DFT results

Calculations on the (210) surface of HgZn3Se4 in Pmn21 with r²SCAN+rVV10 yield a specific surface energy of 0.43 J/m^2.

Calculations on Ba$_2$BeTe$_3$ in Pnma with r²SCAN with the gap of HSE06, with independent particles yield a film extinction coefficient at 532 nm of 0.01 and a 532 nm refractive index (RI) of the film of 2.81.